Simulation summary

r2SCAN+rVV10 predicts that cubic CdRh2Se4 (Fd-3m, No. 227) has a volume of 21.6 Å³/atom.

r2SCAN gives a (010)-oriented surface of orthorhombic Hf3O (Cmmm, No. 65) a work function Φ of 3.87 eV.

r2SCAN+rVV10 gives monoclinic Na3GeTe3 (P21/c, No. 14) a density of 4.00 g cm⁻³, an energy relative to the most stable decomposition products of 11 meV/atom and a crystal binding energy relative to isolated atoms of 2.92 eV atom⁻¹. Experimentally, Na3GeTe3 (monoclinic) has a density of 3.91 g/cm³ (X-ray density).

r2SCAN predicts that rhombohedral KBiO3 (R-3c, No. 167) has a shear modulus of 26 GPa and a Young's modulus E of 69 GPa.